DFT results

According to TASK, BeZnS2 [P3m1] (-3% uniaxial strain along [1-100], other dimensions held) has a computed lowest direct bandgap of 4.798 eV.
According to HSE06 hybrid DFT, Ga3Al5As8 [P3m1, trigonal] has a computed lowest direct bandgap of 1.712 eV.
At the WC level, ScAlN2 [P-4m2, tetragonal] shows a computed lowest direct bandgap of 2.870 eV.
According to HSE06 hybrid DFT, Be2CdHgTe4 [I-4, tetragonal] has a computed lowest direct bandgap of 2.012 eV.
According to MGGAC, BeZn2CdSe4 [P-42m] has a computed lowest direct bandgap of 2.783 eV.
At the DD-RSH-CAM level, CsAuS [Cmcm, orthorhombic] shows a computed lowest direct bandgap of 3.814 eV.
At the DFT-LDA level, Ba4P2O [Cmce, orthorhombic] (+1% (001) biaxial strain) shows a computed lowest direct bandgap of 0.850 eV.
At the r2SCAN meta-GGA level, Cd5S3Te2 [I-4m2] (-0.75% uniaxial strain along [001]) shows a computed lowest direct bandgap of 0.963 eV.
According to HSE12, AuAlSiSe4 [I-4] has a computed lowest direct bandgap of 2.914 eV, a directionally averaged hole effective mass (harmonic mean) of 0.913 m_0, an arithmetic mean of the Voigt and Reuss shear moduli of 23.92 GPa, a polycrystalline Young's modulus (Hill) of 60.11 GPa, an elastic stiffness coefficient c11 of 60.86 GPa and an elastic stiffness coefficient c12 of 26.53 GPa.
At the evGW0@r²SCAN level, YZnPO [P4/nmm, tetragonal] shows a computed lowest direct bandgap of 2.120 eV.
At the DD-r²SCANH level, YGaCO [R-3m, rhombohedral] (ε_[1-100] = -3%, uniaxial) shows a computed lowest direct bandgap of 2.650 eV.
At the HSE06 hybrid DFT level, La6MoO12 [R-3] (at 4 GPa) shows a computed lowest direct bandgap of 3.727 eV.
According to HLE17, Ga3PAsSb [Cm, monoclinic] has a computed lowest direct bandgap of 0.426 eV.
According to HSE06 hybrid DFT, Be4TeSe3 [Amm2, orthorhombic] has a computed lowest direct bandgap of 3.499 eV.
According to revM06, Ga2GeSe [I-42d, tetragonal] (external pressure of 2 GPa) has a computed lowest direct bandgap of 2.768 eV.
At the N12-SX level, As4S3O [P1] (-3% biaxial strain in the (001) plane) shows a computed lowest direct bandgap of 1.727 eV.
According to SCAN, Al3As2Sb [P3m1, trigonal] has a computed lowest direct bandgap of 0.757 eV.
At the HSE06 hybrid DFT level, chalcopyrite silver gallium telluride (-3% (110) biaxial strain) shows a computed lowest direct bandgap of 1.346 eV, a strain energy of 13.67 meV per atom and a half-trace of the in-plane stress tensor (compression negative) of -2.373 GPa. Measurements on unstrained AgGaTe2 (chalcopyrite, I-42d) find a band gap of 1.35 eV.
According to revTPSS, Cd2Be2S3Se [Amm2] (at 2.5 GPa) has a computed lowest direct bandgap of 1.668 eV.
According to HSE06 hybrid DFT, B2NP [P-4m2, tetragonal] has a computed lowest direct bandgap of 2.085 eV, a directionally averaged hole effective mass (harmonic mean) of 0.320 m_0, an arithmetic mean of the Voigt and Reuss shear moduli of 226.3 GPa, a polycrystalline Young's modulus (Hill) of 520.0 GPa, an elastic stiffness coefficient c11 of 552.4 GPa and an elastic stiffness coefficient c12 of 54.64 GPa.
According to HSE06 hybrid DFT, wurtzite ZnO [P63mc] (+5.4% shear strain between [1-100] and [11-20]) has a computed lowest direct bandgap of 2.428 eV. In the lab, unstrained ZnO (P63mc) shows a band gap of 3.3 eV (298 K).
According to B1WC, Mg2Hg3Zn3Se8 [P3m1, trigonal] (with the lattice vectors of Mg2Hg3Zn3S8) has a computed lowest direct bandgap of 1.036 eV.
At the B3PW91 level, rubidium hexafluorotitanate [Fm-3m, cubic] shows a computed lowest direct bandgap of 7.507 eV and a median optical transition energy of 15.49 eV.
According to HSE06@PBE, RbYS2 [R-3m, rhombohedral] (external pressure of 1 GPa) has a computed lowest direct bandgap of 4.005 eV.